When Y substituting for Ba in BaSi2 [P4332] (1 in 8) is calculated with DFT (PBEsol), the a-axis lattice constant is 6.604 Å, the ⟨d_NN⟩ (dopant site, 8-fold coordination) is 3.187 Å and the per-atom volume change ΔV/V_0 is -2.648 %.
We ran hybrid DFT (HSE06) on Sr2ZrS2Te2 [I4/mmm] and found that its a-axis lattice constant is 4.945 Å, its lattice parameter c is 17.00 Å, its density ρ is 4.682 g/cm^3, its average nearest-neighbor distance is 2.840 Å and its Sr–neighbour distance averaged over the 9 closest atoms is 3.435 Å.
We ran DFT (r2SCAN) on tetragonal AlAu3Pd4 [I4/mmm] and found that its a-axis lattice constant is 4.129 Å, its lattice parameter c is 14.71 Å, its density ρ is 13.81 g/cm^3, its average nearest-neighbor distance is 2.731 Å and its closest atom–atom distance is 2.700 Å.
When a magnesium-for-titanium substitution (14-fold site) in tetragonal Co4VTi3 [P4/mmm] (site fraction 1/12) is calculated with DFT (PBEsol), the a-axis lattice constant is 2.922 Å, the lattice parameter c is 11.69 Å, the ⟨d_NN⟩ (dopant site, 14-fold coordination) is 2.741 Å and the per-atom volume change ΔV/V_0 is 0.091 %.
We ran DFT (r2SCAN) on a zinc-for-indium substitution (next to 4 P) in tetragonal AlIn4P4As [I-4m2] (12.5% Zn substitution) and found that its a-axis lattice constant is 4.083 Å, its lattice parameter c is 29.36 Å, its ⟨d_NN⟩ (dopant site, 4-fold coordination) is 2.393 Å and its per-atom volume change ΔV/V_0 is -2.527 %.
We ran DFT (PBEsol) on BaFeP [P4/nmm] and found that its a-axis lattice constant is 3.802 Å, its lattice parameter c is 9.844 Å, its density ρ is 5.232 g/cm^3, its average nearest-neighbor distance is 2.525 Å and its closest atom–atom distance is 2.196 Å.
When an aluminum-for-gallium substitution in monoclinic GaAuS2 [Cc] (site fraction 1/8) is calculated with hybrid DFT (HSE06), the a-axis lattice constant is 8.618 Å, the lattice constant b is 8.734 Å, the lattice parameter c is 6.357 Å, the ⟨d_NN⟩ (dopant site, 4-fold coordination) is 2.286 Å and the per-atom volume change ΔV/V_0 is -0.145 %.
When tetragonal AlCuFe [P4/nmm] is calculated with DFT (r2SCAN), the a-axis lattice constant is 2.977 Å, the lattice parameter c is 8.355 Å, the density ρ is 6.567 g/cm^3, the average nearest-neighbor distance is 2.494 Å and the closest atom–atom distance is 2.430 Å.
When monoclinic PbLiBr3 [P21/m] is calculated with DFT (r2SCAN), the a-axis lattice constant is 7.146 Å, the lattice constant b is 4.450 Å and the lattice parameter c is 10.29 Å.
When Pt substituting for Ir in Ir2NiGa [Fm-3m] (1 in 16) is calculated with DFT (r2SCAN), the a-axis lattice constant is 5.962 Å, the ⟨d_NN⟩ (dopant site, 8-fold coordination) is 2.592 Å and the per-atom volume change ΔV/V_0 is 0.249 %.
When monoclinic In8PAs6Sb [Cm] is calculated with DFT (r2SCAN), the a-axis lattice constant is 29.47 Å, the lattice constant b is 4.329 Å and the lattice parameter c is 7.513 Å.
When a gallium-for-aluminum substitution (site 1 of 3) in trigonal Al3In3NP5 [P3m1] (site fraction 1/9) is calculated with DFT (r2SCAN), the a-axis lattice constant is 3.911 Å, the lattice parameter c is 19.27 Å, the ⟨d_NN⟩ (dopant site, 4-fold coordination) is 2.380 Å and the per-atom volume change ΔV/V_0 is -0.044 %.